DFT results

hydroxylated m-HfO2(001) at a bridging OH coverage of 7.6 nm⁻², surface Hf atom (bonded to 6 O, and to O of the adsorbate; 1.1 Å below the adsorbate-free surface's top heavy atom) beside the adsorbed product of the step O-H* + Ti(OiPr)4 → O-Ti(OiPr)3* + iPrOH, coverage 0.95 per nm²; HSE06 ΔSCF on r²SCAN+rVV10 geometries (remark: its lab check passed, but had no case like this; its calibration, in a metal, may not carry over; the product may have lower forms; less sure for a transition metal in a compound); BE(Hf 4f7/2) relative to E_vac of the surface prior to adsorption (single-line experimental calibration): 21.26 eV